* Ti5Sn3O16 (P-4m2, No. 115): r2SCAN+U density 4.80 g/cm³, energy above competing phases 52 meV/atom